[HSE06] ZrTi2O (space group Cmmm): V/N = 14.6 Å^3/atom
[PET-MAD-S 1.6 (machine-learned potential)] α-ThSi2-type lanthanum digermanide: V/N = 23.6 Å^3/atom
[PBEsol] In2B2P3Sb (space group R3m): V/N = 19.8 Å^3/atom
[PBEsol] spinel cadmium gallate: V/N = 11.5 Å^3/atom